Ca3 Pt4 Si2 [C2/m] / HSE06 / density of states within about 0.4 eV of the Fermi level: 0.388 states/eV per atom
La4 Mg5 Y1(101) slab [P4/mmm], thickness t = 11.4 Å / r²SCAN / density of states within about 0.2 eV of the Fermi level: 1.068 states/eV per atom
Al1 In1 Te3(001) slab [P2<sub>1</sub>/c], thickness t = 11.1 Å / HSE03 / calculated smallest direct gap: 1.438 eV
FeGaAl [I4mm], neutral Al-on-Fe antisite, 27-atom cell, from the pure elements / mBEEF (remark: doubtful: it includes the strain energy of another functional's geometry) / formation energy: 1.81 eV